DFT results

| formula | theory | smallest cross-interface atomic separation [Å] | interface dipole [eV] |
|---|---|---|---|
| orthorhombic Ag₃Sn(100) on antifluorite K₂S(111) | r2SCAN+rVV10 | 2.66 | 2.27 |
| hexagonal Ti₂AlC(0001) on monoclinic Cu₂GeSe₃(010) | r2SCAN+rVV10 | 2.46 | 0.130 |